Calculated properties

BEEF-vdW run on ordered TiPtCuIn0.5Al0.5 (space group P-4m2, No. 115) finished: formation energy = -0.6 eV/atom
hybrid DFT (HSE06) run on Ca4TeSI2 (space group P2/m, No. 10) finished: formation energy = -1.6 eV/atom
hybrid DFT (HSE06) run on Ga5Sb3N6As2 (space group P3m1, No. 156) (remark: doubtful: it includes the strain energy of another functional's geometry) finished: formation energy = 0.1 eV/atom
DFT (r2SCAN) run on antiperovskite Fe3PdN finished: formation energy = -0.2 eV/atom
mBEEF run on HfTaB4 (space group Pmmm, No. 47) finished: formation energy = -0.8 eV/atom
hybrid DFT (HSE06) run on Ti4AuC2Sb (space group P-6m2, No. 187) (remark: doubtful: it includes the strain energy of another functional's geometry) finished: formation energy = -0.8 eV/atom
optB88-vdW run on NaLiBeS2 (space group Ima2, No. 46) (remark: doubtful: it includes the strain energy of another functional's geometry) finished: formation energy = -1.3 eV/atom
hybrid DFT (HSE06) run on HfSi2C3 (space group Pmm2, No. 25) finished: formation energy = -0.1 eV/atom
DFT-PBEsol run on AlScZr2 (space group Pmm2, No. 25) finished: formation energy = -0.2 eV/atom
MACE-MPA-0 (machine-learned potential) run on BaPO3 (space group R3m, No. 160) finished: formation energy = -2.5 eV/atom
MS-B86bl run on W2IrCo (space group I4/mmm, No. 139) finished: formation energy = -0.1 eV/atom
hybrid DFT (HSE06) run on Bi2N (space group I41/amd, No. 141) finished: formation energy = 0.8 eV/atom